DFT results

r²SCAN run on Sr3Ga2Sn4 (space group C2/m, No. 12) finished: electrons per atom (filled shells, Ga 4s) = 1.3, band centre from the Fermi level (filled shells, Ga 4s) = -6.50 eV, electrons per atom (filled shells, Ga 4p) = 2.2, band centre from the Fermi level (filled shells, Ga 4p) = -3.50 eV, electrons per atom (filled shells, Sn 5s) = 1.5, band centre from the Fermi level (filled shells, Sn 5s) = -7.39 eV
r2SCAN+U+rVV10 run on Mn(NH3)2F2 (space group C2/m) finished: electrons per atom (filled shells, Mn 3d) = 5.2, band centre from the valence band top (filled shells, Mn 3d) = -2.46 eV, electrons per atom (filled shells, N 2p) = 4.4, band centre from the valence band top (filled shells, N 2p) = -6.14 eV, electrons per atom (filled shells, H 1s) = 0.4, band centre from the valence band top (filled shells, H 1s) = -7.70 eV
r²SCAN run on Zr3Ir2CuAl3 (space group P-62m, No. 189) finished: electrons per atom (filled shells, Zr 4d) = 3.0, band centre from the Fermi level (filled shells, Zr 4d) = -2.82 eV, electrons per atom (filled shells, Ir 5d) = 8.0, band centre from the Fermi level (filled shells, Ir 5d) = -3.27 eV, electrons per atom (filled shells, Cu 3d) = 9.7, band centre from the Fermi level (filled shells, Cu 3d) = -4.13 eV
r²SCAN run on CaHf15O31 (space group P1, No. 1) finished: electrons per atom (filled shells, Hf 5d) = 1.7, band centre from the valence band top (filled shells, Hf 5d) = -3.42 eV, electrons per atom (filled shells, O 2p) = 5.0, band centre from the valence band top (filled shells, O 2p) = -2.39 eV